{"compound": "In-Ga-Zn oxide (amorphous, 1:2:1 metal atomic ratio)", "system": "In atom (with a share of the trapped electrons; neighbours O at 2.14, 2.15, 2.21 and 2.41 Å; nearest metal Ga at 2.67 Å; 1.85 Å from the defect) at an O vacancy holding one H (charge -1; as H on metal; the missing O was bonded to 2 In and 1 Ga; nearest metals Ga at 1.6 Å, In at 1.9 Å, In at 2.3 Å, In at 3.2 Å and Zn at 3.3 Å)", "method": "HSE06 on r2SCAN geometries", "remark": "such values missed their lab check, which had only other elements; a learned potential made the glass; metals trap two of the electrons, and in HSE06 such forms are almost never as stable as charge +1", "C_Q(¹¹⁵In) [MHz]": -311, "asymmetry parameter of the nuclear quadrupole interaction": 0.24}
{"compound": "amorphous InGaZnO4", "system": "In atom (bonded to 5 O; to 6 O without the defect; 2.56 Å from the defect) at an O vacancy holding two H (charge 0; as two H on metals; the missing O was bonded to 3 In and 1 Ga; nearest metals Ga at 1.7 Å, In at 2.1 Å, In at 2.3 Å, In at 2.6 Å and Zn at 3.4 Å)", "method": "HSE06 on r2SCAN geometries", "remark": "such values missed their lab check, which had only other elements; a learned potential made the glass", "C_Q(¹¹⁵In) [MHz]": 155}
{"compound": "SiH3SiH2 adsorbed on Ir(111) precovered with 1.9 acac per nm²", "system": "1.61 nm² cell, acac: acetylacetonate", "method": "rev-vdW-DF2", "remark": "an adsorbed state may be short-lived; only a state on top of the layer, and a chemisorbed one may have been missed", "maximum Si-H bond length within the adsorbate [angstrom]": 1.50, "d_Si–Si of the adsorbed species [angstrom]": 2.34}
{"compound": "6-layer WSe2 nanosheet in an AbA-BcB-CaC-AbA-BcB-CaC arrangement", "system": "stacking notation starts at the bottom, capitals mark anions", "method": "r2SCAN+rVV10", "remark": "not checked against measurements", "atom-averaged electrostatic potential of layer 5 minus that of layer 4 (counting from the bottom) [mV]": -49.4, "charge transfer (CT) in electrons from lower layer 4 to upper layer 5 [×10¹² cm⁻²]": 1.46, "atom-averaged electrostatic potential of layer 6 minus that of layer 5 (counting from the bottom) [mV]": -55.1, "charge transfer (CT) in electrons from lower layer 5 to upper layer 6 [×10¹² cm⁻²]": 1.51}
{"compound": "amorphous RuO2 film on Ru(0001) bearing 3.8 OH/nm² (model of the native oxide on Ru)", "system": "MoOCl4 adsorbed, in-plane cell area 1.57 nm², pressure of the gas 10 Pa", "method": "transition-state theory on optB88-vdW//r2SCAN+rVV10", "remark": "not checked against measurements; includes a rearrangement of the surface; its electronic state is in doubt; one patch of a glass that a learned potential made; with estimated vibrations", "log₁₀ of the equilibrium fractional surface coverage of the undissociated molecule at 250 °C, reactions excluded": 0.0}
{"compound": "Sb4 cluster adsorbed on clean AlN(10-10)", "system": "lowest-energy structure found, unreacted with the surface", "method": "DFT-PBEsol", "remark": "the same calculation in r2SCAN+rVV10 missed its lab check", "cluster binding energy per atom vs. separated adatoms on the surface (positive = bound) [eV]": 1.02, "E_detach (one atom to an isolated adatom) [eV]": 1.61, "binding energy per atom relative to free atoms (positive = bound) [eV]": 3.45, "fragmentation energy, N → 2 + 2 atoms, both fragments adsorbed [eV]": 0.69}
{"compound": "Ge-doped polar orthorhombic Hf0.25Zr0.75O2 (Pca2₁) with Ge on 3.12% of cation sites", "system": "unstressed, disorder represented by a single Zr24Hf7GeO64 quasirandom cell", "method": "DFT-r2SCAN", "remark": "not checked against measurements", "orientationally averaged ε_∞": 4.94}
{"compound": "tetragonal (P42/nmc) phase of HfO2 doped with La on 6.25% of cation sites, with 1.56% of the O sites vacant for charge compensation", "system": "ε_xx = ε_yy = -2% referred to the polar phase's (001) plane, this phase's own lowest-energy orientation, one SQS realization, Hf30La2O63", "method": "HSE06 on r2SCAN+rVV10 geometries", "remark": "not checked against measurements; the tetragonal cell is distorted, and is tetragonal only on average", "calculated band gap (counting any defect levels) [eV]": 5.89}
{"compound": "wurtzite ZnO", "system": "F-vacancy pair (F_O–V_Zn), charge +1, spin 1, about Cs symmetry, nucleus: O with 4 Zn at 1.95 to 1.98 Å, 3.03 Å from the atom with the most spin, mean of 2 alike", "method": "DFT-HSE06", "Fermi contact hyperfine coupling a_iso of ¹⁷O [MHz]": -1.77, "anisotropic ¹⁷O hyperfine coupling constant b (A∥ = a + 2b) [MHz]": -2.79, "eQV_zz/h at the ¹⁷O nucleus [MHz]": -0.59, "nuclear quadrupole coupling asymmetry η": 0.34, "∫(ρ↑ − ρ↓) dV over the atom's Voronoi cell [electrons]": 0.030, "N_s↑ − N_s↓ in the atom's PAW sphere [electrons]": 0.001}
{"compound": "SiCl4 on GaN(0001) with the top Ga atoms 75% NH2- and 25% NH3-covered", "system": "coverage 0.95 × 10¹⁴ cm⁻², molecular state", "method": "r2SCAN+rVV10", "remark": "not checked against measurements; the slab has an unscreened polarization field; at best metastable, as a reacted form is lower in r2SCAN+rVV10", "ΔE_ads (negative means binding) [eV]": -0.41}
{"compound": "a-WO3 with 4.1 OH/nm² (W native oxide model)", "system": "MoCl5 adsorbed on a full inhibitor layer of butanethiol (bound by BuSH + OH* → C4H9S* + H2O; 4.1 per nm²), in-plane cell area 1.46 nm², pressure of the gas 10 Pa", "method": "transition-state theory on rev-vdW-DF2//r2SCAN+rVV10", "remark": "not checked against measurements; one patch of a glass that a learned potential made; with estimated vibrations", "log₁₀ of the equilibrium fractional surface coverage of the undissociated molecule at 400 °C, reactions excluded": -9.4}
{"compound": "gas-phase dissociative electron attachment e⁻ + Sn(OtBu)3 → Sn(OtBu)2 + OtBu⁻", "method": "ωB97M-V//ωB97X-D3(BJ)", "remark": "not checked against measurements", "thermodynamic energy threshold E_thr at 0 K [eV]": -0.31}
{"compound": "AuCa", "space_group": "Cmcm", "system": "lattice constants a < c < b", "method": "PBEsol + Boltzmann transport with electron-phonon scattering", "remark": "the same calculation in r2SCAN missed its lab check on Hall coefficients for a constant mean free path", "initial slope dρ_H/dB of the ordinary Hall resistivity for B ∥ a at 295 K (negative if electron-like) [×10⁻¹⁰ m³/C]": -0.781, "ordinary R_H (B ∥ b, B → 0, 295 K) [×10⁻¹⁰ m³/C]": 0.372, "weak-field ordinary Hall constant at 295 K for a c-axis field (positive if hole-like) [×10⁻¹⁰ m³/C]": 0.243, "orientationally averaged weak-field ordinary Hall coefficient at 295 K [×10⁻¹⁰ m³/C]": -0.055}
{"compound": "the reaction CH3C* → CH3* + C* on Rh(211)", "method": "harmonic transition-state theory on optB88-vdW//rev-vdW-DF2", "remark": "the same calculation in rev-vdW-DF2 missed its lab check on barriers", "log10 k_fwd (s⁻¹) at 200 °C": -0.7, "log10 k_fwd (s⁻¹) at 300 °C": 1.7, "log10 k_fwd (s⁻¹) at 400 °C": 3.4, "log10 of the site-normalized backward rate constant in s⁻¹ at unit coverages, 300 °C": 2.3}
{"compound": "lone O ad-atom on Ti(0001)", "method": "DFT-PBEsol", "remark": "the same calculation in r2SCAN+rVV10 missed its lab check on barriers; the program warned about an electronic state", "activation energy for adatom hopping along the easiest direction [eV]": 0.682}
{"compound": "CF4 on the 2×1 reconstructed Si(100) surface terminated by one Cl per dimer atom", "system": "coverage 0.85 × 10¹⁴ cm⁻², molecular state", "method": "RPBE-D3//r2SCAN+rVV10", "remark": "not checked against measurements", "ΔE_ads (negative means binding) [eV]": -0.08}